1. Cs3SrPb2Cl9 in P-3m1: AM05 (remark: doubtful: it includes the strain energy of another functional's geometry) alloy formation enthalpy from the Pm-3m parent compounds CsPbCl3 and CsSrCl3 5.033 meV/atom